Within HISS, P_S in rhombohedral Y₄SeS₂ (R-3m, #166) (site fraction 1/8) is found to have a density of states within about 0.4 eV of the Fermi level of 0.417 states/eV per atom.

rhombohedral Hf₂ZrVN₄ (R3m, #160) was studied in r²SCAN, where its density of states within about 0.2 eV of the Fermi level equals 0.464 states/eV per atom.

Within GGA-PBEsol, the (0 0 1) tetragonal Rh₂MoO₆ surface (P4₂/mnm, #136) (t_film = 13.5 Å) is found to have a surface energy of 1.58 J/m2.

Within r²SCAN, O_P (next to 5 Nb and 1 Ta) in monoclinic Ta₂Nb₄As₃P₃ (Cm, #8) (site fraction 1/9) is found to have a density of states within about 0.4 eV of the Fermi level of 0.257 states/eV per atom.

Sc substituting for Au in B11 TiAu (P4/nmm) (1 in 16) was studied in r²SCAN, where its density of states within about 0.4 eV of the Fermi level equals 0.673 states/eV per atom.

Within DFT-LDA, the (0 1 0) monoclinic Sr₅CaO₆ surface (C2/m, #12) (t_film = 5.4 Å) is found to have an ionization energy of 3.10 eV.

the (11-20) hexagonal Sc₃Zr surface (P-6m2, #187) (t_film = 8.1 Å) was studied in HSE, where its calculated band gap equals 0.00 eV.

The (11-20) surface of V2AlN (P63/mmc) (7.1 Å film) was studied in HSEsol, where its density of states within about 0.2 eV of the Fermi level equals 0.468 states/eV per atom.

As_Ge (site 2 of 7) in triclinic Sn₂Si₅Ge₇ (P1, #1) (site fraction 1/14) was studied in HSE, where its calculated widest gap near the Fermi level equals 0.798 eV and its calculated gap between filled and empty levels equals 0.000 eV.

A film, in (001) orientation, of Zr₃Sn (thickness: approx. 10 Å) was studied in r²SCAN, where its work function equals 4.09 eV.

Within GGA-PBEsol, monoclinic Cd₃HgMg₄S₂Se₆ (Cm, #8) is found to have a volume of 26.4 Å³/atom.

Within r²SCAN, V_Ti[0] in monoclinic TiMnO₄ (P2₁/c, #14) (cell size N_atoms = 36) is found to have a net spin moment of the cell of 4 μB and a largest spin moment on one atom of 2.515 μB.

Within vdW-DF2, the (11-20) rhombohedral In₃GaP₂Sb₂ surface (R3m, #160) (t_film = 10.8 Å) is found to have an ionization energy of 5.10 eV.

Zn_Ag[0] (site 1 of 5) in tetragonal Ag₁₂Zn₃Ga (P4/mmm, #123) (cell size N_atoms = 32) was studied in r²SCAN, where its mean outward shift of the defect site's first shell of neighbours equals -0.034 Å and its largest shift of a host atom equals 0.056 Å.

The (111) surface of YbSn3 (Pm-3m) (10.7 Å film) was studied in BEEF-vdW, where its density of states within about 0.2 eV of the Fermi level equals 0.423 states/eV per atom.

Within r²SCAN+rVV10, a neutral Ni vacancy in Ca2NiC2 (P-3m1) (30-atom cell) is found to have a density of states within about 0.4 eV of the Fermi level of 0.488 states/eV per atom.